When Ni$_4$La$_2$SiGe$_3$ (Amm2) is calculated with PBEsol, the mean distance from Si to its 5 nearest neighbours is 2.345 Å.
We ran PBE on thortveitite-type indium disilicate and found that its mean distance from Si to its 5 nearest neighbours is 1.879 Å.